Calculated properties

crystal & symmetry & system & method & remark & E_f [eV] \\
\hline
Ir1 Nb1 Ta2 & P42/mmc, no. 131 & neutral Nb-on-Ir antisite defect, 32-atom cell, from the pure elements & HSE06 hybrid DFT & doubtful: it includes the strain energy of another functional's geometry & 2.41 \\
Al6 Ti7 & R-3m, no. 166 & neutral Ti-site vacancy (16-fold site), 52-atom cell, Ti-rich & r2SCAN meta-GGA & - & 2.84 \\
C1 Pd1 Ta2 & R-3m, no. 166 & neutral C-site vacancy, 28-atom cell, from the pure elements & r²SCAN+SOC & doubtful: it includes the strain energy of another functional's geometry & 2.43 \\
Ir3RhAl6 & P3m1 & neutral Al vacancy (site 1 of 6), 30-atom cell, from the pure elements & GGA-PBEsol & - & 3.38 \\
Ba3 Hf2 Mo1 O9 & P-3m1, no. 164 & neutral Ba-site vacancy (site 2 of 2), 30-atom cell, from the pure elements & BLYP & doubtful: it includes the strain energy of another functional's geometry & 3.70 \\
F2 Mn1 O8 P2 V1 & P-1, no. 2 & neutral O-site vacancy (site 1 of 4), 28-atom cell, from the pure elements & GGA-PBEsol & - & 3.12 \\
K2CuP & Cmcm & neutral Cu interstitial, 32-atom cell, from the pure elements & r2SCAN meta-GGA & - & 2.69 \\
Bi1 Ca2 K2 Sb1 & P4mm, no. 99 & neutral K-site vacancy (next to 1 Sb), 24-atom cell, from the pure elements & MACE-MPA-0 (machine-learned potential) & - & 1.20 \\
Zr2TiSe6 & P-3m1 & neutral H interstitial, 36-atom cell, from the pure elements & MS1 & doubtful: it includes the strain energy of another functional's geometry & 2.61 \\
C5 Ta3 Ti2 & R-3m, no. 166 & neutral Ta-site vacancy (site 2 of 2), 40-atom cell, from the pure elements & GGA-PBEsol & - & 4.58 \\
FeIr7 & Fm-3m & neutral Ir vacancy (site 1 of 3), 32-atom cell, Ir-rich & r2SCAN meta-GGA & - & 2.40 \\
Al1 La2 O1 Sr1 & P4/mmm, no. 123 & neutral La-site vacancy, 30-atom cell, from the pure elements & GGA-PBEsol & - & 1.36 \\